Calculated properties

Compound & Space group & Theory & Result \\
\hline
Al$_{5}$InGa$_{2}$Te$_{3}$Se$_{5}$ & Pm & r2SCAN+D3(BJ) & density 4.364 g/cm³; mean distance to the nearest neighbour 2.501 Å; lattice constant a 6.769 Å; lattice constant b 3.909 Å; β of the conventional cell 90.01 °; mean distance from In to its 4 nearest neighbours 2.662 Å \\
K$_{2}$Cu$_{2}$Cl$_{3}$Br$_{3}$ & Cm & DFT-PBEsol & density 3.691 g/cm³; mean distance to the nearest neighbour 2.518 Å; lattice constant a 11.80 Å; lattice constant b 6.757 Å; lattice constant c 6.245 Å; β of the conventional cell 94.68 ° \\
Sn5Si4C3 & Cm & DFT-PBE & density 5.099 g/cm³; mean distance to the nearest neighbour 2.104 Å; lattice constant a 14.63 Å; lattice constant b 3.601 Å; lattice constant c 9.682 Å; β of the conventional cell 108.7 ° \\